Calculations on Ag2CdSiS4 (I-42m) with r²SCAN yield an ε∞ (r2SCAN) of 5.86.